{"compound": "Nb2 Se1", "space_group": "No. 12", "method": "r2SCAN", "phonon energy at which the cumulative resistivity at 77 K reaches 50% of its total [meV]": 16}
{"compound": "Co2 Li1 O4", "space_group": "No. 10", "method": "HSE06", "clamped-ion dielectric permittivity ε(∞)": 5.98, "refractive index": 2.45, "birefringence": 1.013, "reflectivity below the band gap": 0.176, "electronic part of the polarisability (αel) [Å³ per formula unit]": 9.68}
{"compound": "Al1 Ba3 Ga1 Ge2", "space_group": "No. 44", "method": "r2SCAN", "Eliashberg coupling constant λ": 0.35, "relative contribution of the three lowest phonon branches to λ [%]": 16, "SC transition temperature (Tc) [K]": 0.00, "anisotropic Tc [K]": 0.10, "phonon-enhanced Sommerfeld coefficient [mJ/(K² mol of formula units)]": 8.0, "Fermi-level density of states g(EF) summed over spin [per eV per atom]": 0.36}
{"compound": "Cs2AgBiCl6 double perovskite", "system": "holes", "method": "HSE06 with spin–orbit coupling", "Seebeck coefficient S at T = 300 K and doping concentration 1e+18 cm⁻³ [μV K⁻¹]": 511, "Seebeck coefficient S at T = 300 K and doping concentration 1e+19 cm⁻³ [μV K⁻¹]": 316, "Seebeck coefficient S at T = 300 K and doping concentration 1e+20 cm⁻³ [μV K⁻¹]": 146, "Seebeck coefficient S at T = 300 K and doping concentration 1e+21 cm⁻³ [μV K⁻¹]": 30}
{"compound": "Al1 O4 V1 Zn1", "space_group": "No. 74", "method": "r2SCAN+U", "√⟨u²⟩ per Cartesian component for Zn at 0 K [Å]": 0.039, "√⟨u²⟩ per Cartesian component for Al at 0 K [Å]": 0.043, "√⟨u²⟩ per Cartesian component for V at 0 K [Å]": 0.037, "√⟨u²⟩ per Cartesian component for O at 0 K [Å]": 0.050}
{"compound": "In1 Pd1 Sr1", "space_group": "No. 62", "method": "r2SCAN", "highest phonon energy ħω_max [meV]": 19}
{"compound": "Cr1 P1 S1 Se3", "space_group": "No. 12", "system": "at a temperature of 600 K", "method": "r2SCAN+rVV10", "lattice thermal conductivity κL [W/m-K]": 2.5, "isotope-pure lattice thermal conductivity (LTC) [W/m-K]": 2.5, "phonon thermal conductivity κph in grains of size 100 nm [W/m-K]": 1.7, "phonon thermal diffusivity [mm²/s]": 1.4, "volumetric specific heat at constant volume [MJ/(m³ K)]": 1.79, "heat-capacity-weighted anharmonic linewidth (% of frequency)": 1.9}
{"compound": "H3 N1 Na1 O3 P1", "space_group": "No. 173", "method": "r2SCAN", "clamped-ion dielectric permittivity ε(∞)": 2.41, "ionic contribution to the dielectric constant": 2.80, "refractive index": 1.55, "birefringence": 0.035, "reflectivity below the band gap": 0.047, "electronic part of the polarisability (αel) [Å³ per formula unit]": 6.54}